Computed values

a-InGaZnO4 (low density, 5.24 g/cc), Zn atom (neighbours O at 1.93, 1.94 and 1.99 Å; H at 1.72 Å; nearest metal Zn at 2.88 Å; 1.72 Å from the defect) at an O vacancy holding two H (charge 0; as two H on metals; the missing O was bonded to 2 In and 2 Zn; nearest metals Zn at 2.1 Å, In at 2.2 Å, Zn at 2.6 Å, In at 3.2 Å and Ga at 3.4 Å) by r²SCAN (remark: such values missed their lab check; a learned potential made the glass; includes a lasting rearrangement of the glass) => quadrupole coupling C_Q of ⁶⁷Zn 16.1 MHz, field-gradient asymmetry η 0.85